Simulation summary

1. sphalerite zinc telluride, hydrogen at an interstitial site, q = -1, C2v: PBEsol at r²SCAN's lattice mean distance from H to 2 Zn neighbours (for the defect's H, 64-site cell, one k-point) 1.739 Å